| Crystal | System | Method | Remark | Result |
|---|---|---|---|---|
| a-In-Ga-O (cation ratio In:Ga = 3:1) | In atom (neighbours O at 2.03, 2.09, 2.13 and 2.24 Å; nearest metal In at 2.90 Å; 2.02 Å from the defect) at an O vacancy holding one H (charge 0; as H on metal; the missing O was bonded to 2 In and 1 Ga; nearest metals In at 2.0 Å, In at 2.1 Å, In at 3.4 Å, In at 3.5 Å and In at 3.7 Å) | r2SCAN | a learned potential made the glass; this form is never the stable one in HSE06 | integrated s spin density within the atom's PAW sphere 0.048 electrons; p contribution to the atom's net spin in its projector augmented-wave (PAW) sphere 0.052 electrons; local d spin magnetization in the PAW sphere 0.014 electrons |
| a-In-Ga-O (cation ratio In:Ga = 1:2) | O atom (neighbours Ga at 1.84 Å (which has 5 O), Ga at 1.87 Å (5 O), In at 2.19 Å (6 O); H at 2.29 Å; 2.29 Å from the defect) at interstitial H (charge 0; as H on metal; nearest metals Ga at 2.0 Å, Ga at 2.7 Å, Ga at 2.8 Å, Ga at 3.0 Å and Ga at 3.1 Å) | r2SCAN | a learned potential made the glass; this form is never the stable one in HSE06 | integrated s spin density within the atom's PAW sphere 0.003 electrons; p contribution to the atom's net spin in its projector augmented-wave (PAW) sphere 0.042 electrons |
| a-InGaZnO4 (cooling rate 270 K/ps) | In atom (neighbours O at 2.08, 2.08, 2.29 and 2.38 Å; nearest metal Ga at 3.19 Å; 2.04 Å from the defect) with the most spin in its sphere at an O vacancy (charge +1; the missing O was bonded to 2 In and 1 Ga; nearest metals In at 2.0 Å, In at 2.1 Å, Ga at 2.3 Å, Ga at 3.5 Å and In at 3.8 Å) | r2SCAN | a learned potential made the glass; this form is never the stable one in HSE06 | integrated s spin density within the atom's PAW sphere 0.138 electrons; p contribution to the atom's net spin in its projector augmented-wave (PAW) sphere 0.081 electrons; local d spin magnetization in the PAW sphere 0.004 electrons |
| amorphous phase of In-Ga-Zn-O with 3:1:2 cation stoichiometry | In atom (neighbours O at 2.09, 2.09, 2.15, 2.19 and 2.26 Å; nearest metal Zn at 2.96 Å; 4.9 Å from the defect) at an O vacancy (charge +1; the missing O was bonded to 2 In, 1 Ga and 1 Zn; nearest metals Ga at 1.8 Å, In at 2.2 Å, In at 2.6 Å, Zn at 2.7 Å and Ga at 3.7 Å) | r2SCAN | a learned potential made the glass; it may ionize in a larger cell; this form is never the stable one in HSE06 | integrated s spin density within the atom's PAW sphere 0.002 electrons; p contribution to the atom's net spin in its projector augmented-wave (PAW) sphere 0.001 electrons; local d spin magnetization in the PAW sphere 0.000 electrons |
| amorphous In-Ga-Zn oxide (In:Ga:Zn = 2:1:1) | In atom (neighbours O at 2.11, 2.15, 2.16, 2.18, 2.23 and 2.33 Å; nearest metal In at 3.07 Å; 3.88 Å from the defect) at an O vacancy (charge +1; the missing O was bonded to 2 In and 2 Zn; nearest metals In at 2.1 Å, Zn at 2.2 Å, In at 2.3 Å, Zn at 2.5 Å and Zn at 3.5 Å) | HSE06 on r²SCAN geometries | a learned potential made the glass; it may ionize in a larger cell; this form is never the stable one in HSE06 | integrated s spin density within the atom's PAW sphere 0.003 electrons; p contribution to the atom's net spin in its projector augmented-wave (PAW) sphere -0.001 electrons; local d spin magnetization in the PAW sphere 0.000 electrons |
| amorphous Ga-Zn oxide (Ga:Zn = 2:1) | Zn atom (neighbours O at 1.91, 1.93, 1.94 and 2.03 Å; nearest metal Zn at 2.91 Å; 4.03 Å from the defect) at interstitial H (charge 0; as H on metal; nearest metals Zn at 1.7 Å, Zn at 1.8 Å, Zn at 2.1 Å, Ga at 3.3 Å and Ga at 3.5 Å) | r2SCAN | a learned potential made the glass; this form is never the stable one in HSE06 | integrated s spin density within the atom's PAW sphere -0.002 electrons; p contribution to the atom's net spin in its projector augmented-wave (PAW) sphere -0.002 electrons; local d spin magnetization in the PAW sphere 0.010 electrons |
| amorphous phase of In-Ga-Zn-O with 5:1:6 cation stoichiometry | H atom (neighbours Zn at 1.63 Å (which has 3 O), Zn at 1.76 Å (4 O); nearest O at 2.37 and 2.42 Å) at interstitial H (charge 0; as H on metal; nearest metals Zn at 1.6 Å, Zn at 1.8 Å, Zn at 2.4 Å, Zn at 3.2 Å and Zn at 3.3 Å) | r2SCAN | a learned potential made the glass; the structure isn't a minimum in HSE06; this form is never the stable one in HSE06 | integrated s spin density within the atom's PAW sphere 0.079 electrons |
| a-In-Zn-O (cation ratio In:Zn = 1:1) | Zn atom (neighbours O at 1.94, 1.99, 2.07 and 2.21 Å; H at 1.78 Å; nearest metal In at 3.05 Å; 1.78 Å from the defect) at interstitial H (charge 0; as H on metal; nearest metals Zn at 1.7 Å, Zn at 1.8 Å, In at 2.4 Å, Zn at 3.2 Å and In at 3.3 Å) | r2SCAN | a learned potential made the glass; the structure isn't a minimum in HSE06; this form is never the stable one in HSE06 | integrated s spin density within the atom's PAW sphere -0.009 electrons; p contribution to the atom's net spin in its projector augmented-wave (PAW) sphere 0.006 electrons; local d spin magnetization in the PAW sphere 0.059 electrons |